First-principles data

Q: What does LDA give for Pb2Sc2STe4 (R3m, no. 160)?
A: The average DOS within approximately ±0.2 eV of the Fermi level is 0.197 states/eV per atom.